Calculated properties

formula  case  theory  remark  ⁷¹Ga C_Q [MHz]  η<sub>Q</sub>
amorphous InGaZnO<sub>4</sub> generated with a cooling rate of 3 K/ps  Ga atom (bonded to 4 O at 1.84 to 1.87 Å), sample 1, generated by quenching, no defect introduced  r²SCAN  such values missed their lab check; a learned potential made the glass  25.0  0.29